Zn5Au4Ag (P4/mmm, tetragonal) by r²SCAN => silver electric field gradient (V_zz) -0.96 ×10²¹ V/m², (V_xx − V_yy)/V_zz at the Ag site 0.00
BiAg4Mg (F-43m, cubic) by r²SCAN => magnesium electric field gradient (V_zz) 0.00 ×10²¹ V/m², silver electric field gradient (V_zz) -9.54 ×10²¹ V/m², (V_xx − V_yy)/V_zz at the Ag site 0.00, bismuth electric field gradient (V_zz) 0.00 ×10²¹ V/m²
AgZrB (Cmcm, orthorhombic) by r²SCAN => boron electric field gradient (V_zz) 0.43 ×10²¹ V/m², (V_xx − V_yy)/V_zz at the B site 0.24, B quadrupolar coupling constant C_Q (absolute value) 0.423 MHz, B NQR frequency ν_NQR (highest line) 0.214 MHz
SnTiHf (P-62m, hexagonal) by r²SCAN => hafnium electric field gradient (V_zz) 9.19 ×10²¹ V/m², (V_xx − V_yy)/V_zz at the Hf site 0.80, Hf quadrupolar coupling constant C_Q (absolute value) 749 MHz, Hf NQR frequency ν_NQR (highest line) 149 MHz, titanium electric field gradient (V_zz) 1.48 ×10²¹ V/m², (V_xx − V_yy)/V_zz at the Ti site 0.57
Ba3Zr2S7 (I4/mmm) by r²SCAN+rVV10 => zirconium electric field gradient (V_zz) -1.27 ×10²¹ V/m², (V_xx − V_yy)/V_zz at the Zr site 0.00, Zr quadrupolar coupling constant C_Q (absolute value) 5.39 MHz, Zr NQR frequency ν_NQR (highest line) 1.62 MHz
Pd5TiP (P4/mmm, tetragonal) by r²SCAN => titanium electric field gradient (V_zz) 1.42 ×10²¹ V/m², (V_xx − V_yy)/V_zz at the Ti site 0.00, Ti quadrupolar coupling constant C_Q (absolute value) 8.48 MHz, Ti NQR frequency ν_NQR (highest line) 1.82 MHz, phosphorus electric field gradient (V_zz) 2.51 ×10²¹ V/m², (V_xx − V_yy)/V_zz at the P site 0.00
WCrLaCaO6 (Pc, monoclinic) by r²SCAN+U => tungsten electric field gradient (V_zz) -19.6 ×10²¹ V/m², (V_xx − V_yy)/V_zz at the W site 0.28
K2SnTe2S (C2/m) by r²SCAN+rVV10 => tin electric field gradient (V_zz) -11.3 ×10²¹ V/m², (V_xx − V_yy)/V_zz at the Sn site 0.86, sulfur electric field gradient (V_zz) 15.1 ×10²¹ V/m², (V_xx − V_yy)/V_zz at the S site 0.10, S quadrupolar coupling constant C_Q (absolute value) 25.3 MHz, S NQR frequency ν_NQR (highest line) 12.7 MHz
C24H16Cl4Cu2FeN8 (P-1, triclinic) by r²SCAN+rVV10 => copper electric field gradient (V_zz) 16.9 ×10²¹ V/m², (V_xx − V_yy)/V_zz at the Cu site 0.29, Cu quadrupolar coupling constant C_Q (absolute value) 89.6 MHz, Cu NQR frequency ν_NQR (highest line) 45.4 MHz, iron electric field gradient (V_zz) 4.14 ×10²¹ V/m², (V_xx − V_yy)/V_zz at the Fe site 0.57
AgLa3N (Cmcm, orthorhombic) by r²SCAN+rVV10 => silver electric field gradient (V_zz) 4.92 ×10²¹ V/m², (V_xx − V_yy)/V_zz at the Ag site 0.88, nitrogen electric field gradient (V_zz) 0.63 ×10²¹ V/m², (V_xx − V_yy)/V_zz at the N site 0.62, N quadrupolar coupling constant C_Q (absolute value) 0.309 MHz, N NQR frequency ν_NQR (highest line) 0.280 MHz
MnYSrS4 (P-1, triclinic) by r²SCAN => strontium electric field gradient (V_zz) 3.59 ×10²¹ V/m², (V_xx − V_yy)/V_zz at the Sr site 0.72, Sr quadrupolar coupling constant C_Q (absolute value) 26.5 MHz, Sr NQR frequency ν_NQR (highest line) 4.23 MHz, yttrium electric field gradient (V_zz) 5.94 ×10²¹ V/m², (V_xx − V_yy)/V_zz at the Y site 0.74
Sn4Fe2La3 (C2/m, monoclinic) by r²SCAN => iron electric field gradient (V_zz) 3.29 ×10²¹ V/m², (V_xx − V_yy)/V_zz at the Fe site 0.88